When a C atom (in C9H15Pt; bonded to 3 C and Pt, and to Ru of the surface) of the adsorbed product of the step Pt(MeCp)Me3 → C9H15Pt* + H* (Pt(MeCp)Me3 dissociates at a C-H bond of the ring's methyl) on (2×2)-O_hcp/Ru(0001) at θ_O = 0.25 (surface coverage 0.99 nm⁻²) is calculated with PBEsol ΔSCF on r²SCAN+rVV10 geometries (remark: its lab check passed, but had no case like this; the product may have lower forms), the core-level C 1s binding energy (from the Fermi level, calibrated to one measured line) is 284.92 eV. We ran HSE06 on Ge at the Ga position (Ge_Ga) in GaN (gallium(III) nitride) (q = +1) and found that its distance from Ge to N (the 4 nearest N) is 1.89 Å and its stretching force constant between Ge and N (the 4 nearest N) is 11.8 eV/Å².